| Formula | System | Theory | Remark | Result |
|---|---|---|---|---|
| near-interface Se vacancy with one extra O atom in the a-Al₂O₃/1L WSe₂ stack | 1.6 Å into the monolayer WSe2 from interface 1 | TASK | one site in one model; one charge is only metastable; includes a wider rearrangement of the stack; the same calculation in HSE06 missed its lab check | transition level above valence band of monolayer WSe2 (0/-1) 2.57 eV |
| Se vacancy with added NH near the interface of amorphous HfO2 on monolayer WSe2 | 1.6 Å into the monolayer WSe2 from interface 1 | HISS | one site in one model; the passivant doesn't stay bonded at the defect; the same calculation in HSE06 missed its lab check | transition level above valence band of monolayer WSe2 (0/-2) 1.79 eV |